Task: estimate the HSE06 on r2SCAN geometries result for an O atom (bonded to 3 Ga; 2.67 Å from the defect) at interstitial H (charge -1; as H on metal; nearest metals Ga at 1.5 Å, Ga at 2.5 Å, Ga at 3.0 Å, Ga at 3.1 Å and Ga at 3.3 Å) in amorphous ternary oxide containing indium and gallium in a mole ratio of 1 to 2 (remark: such values missed their lab check; a learned potential made the glass; usually not the lowest form at this charge).
Answer: C_Q (e²qQ/h) of ¹⁷O 5.61 MHz

Q: What does HSE06 on r2SCAN geometries give for an O atom (bonded to 1 In and 3 Zn; 3.27 Å from the defect) at an O vacancy with one H 4.0 Å away (charge -1; as H on metal; the missing O was bonded to 2 Ga and 2 Zn; the metals nearest to the vacant site are Ga at 1.3 Å, Zn at 1.8 Å, Zn at 2.0 Å, Zn at 3.1 Å and Ga at 3.6 Å) in amorphous oxide with a metal composition of In:Ga:Zn = 1:3:6 (remark: such values missed their lab check; a learned potential made the glass; metals trap two of the electrons, and in HSE06 such forms are almost never as stable as charge +1; includes a lasting rearrangement of the glass)?
A: The C_Q (e²qQ/h) of ¹⁷O is -2.16 MHz.

Task: estimate the LAK on r2SCAN geometries result for an O atom (bonded to 2 In and 1 Zn; 3.00 Å from the defect) at interstitial H (charge -1; as a hydroxyl; nearest metals Zn at 2.6 Å, In at 2.7 Å, Ga at 2.8 Å, Zn at 2.8 Å and In at 2.8 Å) in amorphous oxide with a metal composition of In:Ga:Zn = 5:1:6 (remark: such values missed their lab check; a learned potential made the glass; it may ionize in a larger cell; metals trap two of the electrons, and in HSE06 such forms are almost never as stable as charge +1).
Answer: C_Q (e²qQ/h) of ¹⁷O 2.86 MHz

Q: What does HSE06 on r2SCAN geometries give for an O atom (bonded to 4 Zn; 2.77 Å from the defect) at interstitial H (charge -1; as a hydroxyl; nearest metals Zn at 2.2 Å, Zn at 2.4 Å, Zn at 2.4 Å, Zn at 2.4 Å and Zn at 2.8 Å) in amorphous ternary oxide containing gallium and zinc in a mole ratio of 1 to 5 (remark: such values missed their lab check; a learned potential made the glass; it may ionize in a larger cell; metals trap two of the electrons, and in HSE06 such forms are almost never as stable as charge +1; includes a lasting rearrangement of the glass; the sign means little, as η is near 1)?
A: The C_Q (e²qQ/h) of ¹⁷O is 1.48 MHz.

Q: What does LAK on r2SCAN geometries give for an O atom (bonded to 3 In and 1 Ga; 2.49 Å from the defect) at an O vacancy holding two H (charge 0; as two H on metals; the missing O was bonded to 3 In and 1 Zn; nearest metals In at 2.1 Å, In at 2.1 Å, Zn at 2.3 Å, In at 2.5 Å and Zn at 2.9 Å) in amorphous oxide with a metal composition of In:Ga:Zn = 3:1:1 (remark: such values missed their lab check; a learned potential made the glass)?
A: The C_Q (e²qQ/h) of ¹⁷O is 1.67 MHz.

Q: What does HSE06 on r2SCAN geometries give for an O atom (of a hydroxyl; neighbours Ga at 1.90 Å (which has 4 O), Zn at 1.98 Å (4 O), Zn at 2.46 Å (3 O); H at 0.987 Å; 0.99 Å from the defect) at interstitial H (charge -1; as a hydroxyl; nearest metals Ga at 2.4 Å, Zn at 2.5 Å, Zn at 2.6 Å, Zn at 2.6 Å and Ga at 2.7 Å) in amorphous Ga-Zn oxide (Ga:Zn = 2:1) (remark: such values missed their lab check; a learned potential made the glass; metals trap two of the electrons; includes a lasting rearrangement of the glass)?
A: The C_Q (e²qQ/h) of ¹⁷O is -5.48 MHz and the quadrupolar asymmetry is 0.71.

Q: What does r²SCAN give for an O atom (bonded to 2 In and 2 Ga; 3.62 Å from the defect) at an O vacancy holding one H (charge -1; as H on metal; the missing O was bonded to 3 In and 1 Ga; nearest metals In at 1.6 Å, Ga at 1.7 Å, In at 2.4 Å, In at 2.4 Å and Ga at 3.6 Å) in amorphous ternary oxide containing indium and gallium in a mole ratio of 1 to 1 (remark: such values missed their lab check; a learned potential made the glass; metals trap two of the electrons, and in HSE06 such forms are almost never as stable as charge +1)?
A: The C_Q (e²qQ/h) of ¹⁷O is 3.64 MHz and the quadrupolar asymmetry is 0.14.

Task: estimate the HSE06 on r2SCAN geometries result for an O atom (bonded to 1 In, 1 Ga and 1 Zn at 1.88 to 2.03 Å) in amorphous In-Ga-Zn oxide (In:Ga:Zn = 2:1:2) (defect-free, quenched sample 6) (remark: such values missed their lab check; a learned potential made the glass).
Answer: C_Q (e²qQ/h) of ¹⁷O 6.49 MHz

Task: estimate the HSE06 on r2SCAN geometries result for an O atom (bonded to 1 In and 3 Zn at 1.96 to 2.19 Å) in amorphous oxide with a metal composition of In:Ga:Zn = 2:1:3 (sample 5, generated by quenching, no defect introduced) (remark: such values missed their lab check; a learned potential made the glass).
Answer: C_Q (e²qQ/h) of ¹⁷O -2.42 MHz

Q: What does HSE06 on r2SCAN geometries give for an O atom (bonded to 1 In, 1 Ga and 2 Zn; 3.95 Å from the defect) at an O vacancy (charge +2; the missing O was bonded to 2 Ga and 2 Zn; nearest metals Ga at 2.1 Å, Zn at 2.2 Å, Zn at 2.5 Å, Ga at 2.6 Å and Ga at 3.4 Å) in amorphous oxide with a metal composition of In:Ga:Zn = 1:2:1 (remark: such values missed their lab check; a learned potential made the glass)?
A: The C_Q (e²qQ/h) of ¹⁷O is 1.82 MHz.

Task: estimate the HSE06 on r2SCAN geometries result for an O atom (bonded to 1 Ga and 3 Zn; 3.60 Å from the defect) at interstitial H (charge +1; as a hydroxyl; nearest metals Zn at 2.4 Å, Ga at 2.4 Å, Zn at 2.6 Å, In at 2.7 Å and Ga at 3.3 Å) in amorphous oxide with a metal composition of In:Ga:Zn = 1:1:4 (remark: such values missed their lab check; a learned potential made the glass; includes a lasting rearrangement of the glass; the sign means little, as η is near 1).
Answer: C_Q (e²qQ/h) of ¹⁷O 3.56 MHz

Task: estimate the r²SCAN result for an O atom (bonded to 3 In and 1 Zn at 2.11 to 2.39 Å) in amorphous ternary oxide containing indium and zinc in a mole ratio of 5 to 1 (sample 5, generated by quenching, no defect introduced) (remark: such values missed their lab check; a learned potential made the glass).
Answer: C_Q (e²qQ/h) of ¹⁷O -2.88 MHz and quadrupolar asymmetry 0.77

Task: estimate the LAK on r2SCAN geometries result for an O atom (bonded to 2 In and 1 Ga; 3.00 Å from the defect) at an O vacancy holding one H (charge +1; as H on metal; the missing O was bonded to 2 In and 2 Zn; nearest metals Zn at 1.9 Å, In at 2.0 Å, Zn at 2.3 Å, In at 2.4 Å and Ga at 3.4 Å) in a-InGaZnO4 obtained at a quenching rate of 3 K ps⁻¹ (remark: such values missed their lab check; a learned potential made the glass).
Answer: C_Q (e²qQ/h) of ¹⁷O 5.10 MHz

Q: What does r²SCAN give for an O atom (bonded to 4 In at 2.14 to 2.32 Å) in amorphous ternary oxide containing indium and gallium in a mole ratio of 3 to 1 (sample 8, generated by quenching, no defect introduced) (remark: such values missed their lab check; a learned potential made the glass)?
A: The C_Q (e²qQ/h) of ¹⁷O is -1.30 MHz and the quadrupolar asymmetry is 0.44.

Q: What does HSE06 on r2SCAN geometries give for an O atom (bonded to 2 In and 1 Ga; to 2 In, 1 Ga and 1 Zn without the defect; 2.84 Å from the defect) at an O vacancy holding one H (charge -1; as H on metal; the missing O was bonded to 2 In, 1 Ga and 1 Zn; nearest metals In at 1.7 Å, Zn at 2.2 Å, Ga at 2.3 Å, In at 3.1 Å and Ga at 3.4 Å) in amorphous In-Ga-Zn oxide (In:Ga:Zn = 2:3:1) (remark: such values missed their lab check; a learned potential made the glass; it may ionize in a larger cell; metals trap two of the electrons, and in HSE06 such forms are almost never as stable as charge +1)?
A: The C_Q (e²qQ/h) of ¹⁷O is 6.01 MHz.

Task: estimate the HSE06 on r2SCAN geometries result for an O atom (bonded to 1 In and 2 Ga; 3.59 Å from the defect) at an O vacancy with one H 2.8 Å away (charge -1; as H on metal; the missing O was bonded to 3 Ga; the metals nearest to the vacant site are Ga at 1.5 Å, Ga at 1.7 Å, Ga at 2.2 Å, Ga at 3.2 Å and Ga at 3.3 Å) in amorphous ternary oxide containing indium and gallium in a mole ratio of 1 to 5 (remark: such values missed their lab check; a learned potential made the glass; metals trap two of the electrons, and in HSE06 such forms are almost never as stable as charge +1).
Answer: C_Q (e²qQ/h) of ¹⁷O 4.54 MHz